| Crystal | Space group | System | Method | Result |
|---|---|---|---|---|
| Ag$_2$ZnGeTe$_4$ | I$\bar{4}$ | $\mathrm{Sb_{Te}}$ | r²SCAN+rVV10, against HSE06's band edges | energy separation between the deepest defect level and the nearest band edge 0.40 eV; acceptor charge transition level referenced to the VBM 0.40 eV; defect capture barrier E$_b$ (classical) 0.53 eV; E$_{peak}$ of the acceptor emission 0.42 eV |
| Ag2CdZn3Ga2S8 | P1 | - | r²SCAN+rVV10 | B$_0$ 74 GPa |
| ε-VO(PO$_4$) | Cc | - | the study of doping limits (r²SCAN, against HSE06's band edges) | n-type pinning energy below the CBM -1.05 eV; Fermi-level limit for hole doping, measured upward from the top of the valence band 1.84 eV |
| AlV3O9 | C2/c | - | r²SCAN+rVV10 | cell volume per atom 14 A^3/atom |